Pt2Cu3 in R-3m
functional: HSE
formation energy: -0.20 eV/atom